Computed values

At the rev-vdW-DF2 level, the band of the C-H stretch of CH2 bonded to two C (the higher in wavenumber of 2 such; one mode per cell) at the reacting site after the step Ru(chd)(CO)3 → Ru(chd)(CO)2* + CO (chd = 1,3-cyclohexadiene) on hydroxylated (101) face of α-cristobalite SiO$_{2}$ with 4.9 OH nm⁻² present as single silanols (1.6 nm² per periodic cell) (remark: such values missed their lab check in r2SCAN+rVV10; the product may have lower forms) shows a ν̃_harm of 2962 cm⁻¹.